{"compound": "orthorhombic Gd2IrO6", "space_group": "P212121, no. 19", "system": "at 600 kelvin", "method": "r2SCAN", "ω at 50% κph accumulation [cm⁻¹]": 43, "ω at 90% κph accumulation [cm⁻¹]": 96}
{"compound": "Cs3Tb2Br9", "space_group": "R-3c", "system": "at 300 K", "method": "r2SCAN+rVV10", "ω at 50% κph accumulation [cm⁻¹]": 22, "ω at 90% κph accumulation [cm⁻¹]": 148}